First-principles data

## Sn2CdSeTe2 (P3m1), As substituting for Se, 1 in 4
DFT-PBEsol results
substitutional energy: 0.95 eV